compound & symmetry & functional & result \\
\hline
Ti2SiAs3 & P-4m2 & r2SCAN meta-GGA & minimum Si–As interatomic distance 2.49 Å; minimum Ti–As interatomic distance 2.68 Å \\
Sr5Ca3Mn6Fe2O24 & Pm & r2SCAN+U & minimum Mn–O interatomic distance 1.88 Å; minimum Fe–O interatomic distance 1.89 Å; minimum Ca–O interatomic distance 2.38 Å; minimum Sr–O interatomic distance 2.46 Å \\
dizirconium silicide & I4/mmm & r2SCAN meta-GGA & minimum Zr–Si interatomic distance 2.77 Å; shortest Zr–Zr distance 2.77 Å \\
K$_{2}$Mn$_{3}$(AsO$_{4}$)$_{3}$ & C2/c & r2SCAN+U & minimum As–O interatomic distance 1.67 Å; minimum Mn–O interatomic distance 1.97 Å; minimum K–O interatomic distance 2.57 Å \\